DFT results

Q: What does MVS give for a (0001) film of CoNi2 (about 12 Å thick ({111} on the underlying cubic axes), with Cu for the outermost Ni)?
A: The density of states within about 0.2 eV of the Fermi level is 1.001 states/eV per atom, the spin polarisation near the Fermi level is -72.63 % and the largest spin moment on one atom is 1.880 μB.

Q: What does rVV10 give for a freestanding sheet of CaGe₂P₂ (R-3m) (1 monolayer)?
A: The electron affinity is 3.72 eV.

Q: What does PBEsol give for the (100) surface of BaGa₄ (I4/mmm) (13.6 Å thin film)?
A: The surface energy is 0.80 J/m2.

Q: What does SevenNet-l3i5 (machine-learned potential) give for the (110) surface of V4W3Cr (P4/mmm) (10.7 Å film)?
A: The surface energy is 3.17 J/m2.

Q: What does HSE06 give for BaSrUCoO₆ (F-43m) (remark: doubtful: the cell and its end members may not have kept one structure)?
A: The energy of mixing from Ba2UCoO6 and Sr2UCoO6 in the Fm-3m structure is 4.177 meV/atom.

Q: What does r2SCAN+D3(BJ) give for a substitutional bismuth impurity at the sulfur site (Bi_S) in TaSnSSe₃ (P3m1) (1 of 4 replaced)?
A: The substitution energy is 2.38 eV.

Q: What does PBEsol+DMFT give for the (11-20) surface of PbMn₂Cl₆ (P-31m) (9.7 Å thin film)?
A: The largest lasting moment of a d shell in the paramagnet is 4.872 μB and the largest instantaneous moment of a d shell is 4.885 μB.

Task: estimate the EAM (force field) result for TiPt₂Al (P4/mmm) (remark: doubtful: it relaxed to a cell whose proportions differ from the given one's by over 8%).
Answer: lowest optical phonon at the zone centre (negative if imaginary) 63.66 cm⁻¹

Task: estimate the r2SCAN result for Ca₂IrPtN₂ (Pmmm).
Answer: density of states within about 0.4 eV of the Fermi level 0.290 states/eV per atom

Q: What does WC give for the (110) surface of CoCu3Al4 (P4/mmm) (4.1 Å film) (remark: doubtful)?
A: The spin polarisation near the Fermi level is -28.07 %.

Task: estimate the GAM result for the (100) surface of Ti₄TaN₄ (I4/m) (13.3 Å thin film).
Answer: work function 2.96 eV

Task: estimate the r2SCAN result for a slab cut parallel to the (11-20) plane of PdSe (palladium(II) selenide) (ca. 11 Å thick).
Answer: density of states within about 0.2 eV of the Fermi level 0.443 states/eV per atom

Q: What does LDA give for Y₅ScIn₂N₂ (I4/mmm)?
A: The density of states within about 0.4 eV of the Fermi level is 0.420 states/eV per atom.

Q: What does r2SCAN give for OsAlO₄ (P2₁/c)?
A: The formation energy is -1.98 eV/atom.

Q: What does PBEsol give for La₂ZnIn (P4/mmm)?
A: The density of states within about 0.4 eV of the Fermi level is 0.885 states/eV per atom.

Task: estimate the PBEsol result for a neutral iridium-on-tellurium antisite defect (Ir_Te) in La₆IrTe₂ (P31m) (relative to the pure elements, supercell of 27 atoms).
Answer: formation energy 3.01 eV

Q: What does HISS give for the (001) surface of CrBr₂ (chromium dibromide) (P4₂/mnm) (3.7 Å thin film)?
A: The largest spin moment on one atom is 3.584 μB.

Task: estimate the r2SCAN result for a substitutional vanadium impurity at the molybdenum site in CaMo₂O₄ (Imma) (1 of 8 replaced).
Answer: substitution energy -2.05 eV

Task: estimate the optB86b-vdW result for the (100) surface of ScIrGa (Pnma) (12.6 Å thin film).
Answer: work function 3.34 eV

Q: What does r2SCAN+rVV10 give for BaMnGa₃ (P4/mmm)?
A: The largest spin moment on one atom is 2.559 μB.

Q: What does r2SCAN give for Ca₆Pd₅ (C2/m)?
A: The density of states within about 0.4 eV of the Fermi level is 0.361 states/eV per atom.

Task: estimate the LDA+U result for the (10-10) surface of SrNiO₃ (strontium nickelate) (P6₃mc) (9.3 Å thin film).
Answer: electron affinity 2.83 eV

Task: estimate the PBEsol result for the (110) surface of Fe3PtNi2 (P4/mmm) (7.3 Å film).
Answer: surface energy 2.55 J/m2

Q: What does PET-MAD-S 1.6 (machine-learned potential) give for Nb₁₂BiSb₃ (Fm-3)?
A: The shear modulus (Hill average) is 82.43 GPa, the Young's modulus (Hill average) is 209.1 GPa, the highest zone-centre vibration of the computed cell is 222.1 cm⁻¹, the energy of mixing from Nb3Bi and Nb3Sb in the Pm-3n structure is -1.357 meV/atom, the Poisson's ratio (Hill average) is 0.268 and the longitudinal speed of sound in a polycrystal is 5.266 km/s.